Calculated properties

* tetragonal ZrCuSi2 in #129, biaxially strained by -3% in the (001) plane: PET-MAD-S 1.6 (machine-learned potential) volume 15 Å3/atom
* In2SSe2 in P-6m2: MACE-MPA-0 (machine-learned potential) volume 27 Å3/atom
* In3Li5O4 in C2/m: MACE-MPA-0 (machine-learned potential) volume 14 Å3/atom
* ZrCuSiAs in P4/nmm, +2% biaxial strain in the (001) plane: r2SCAN volume 17 Å3/atom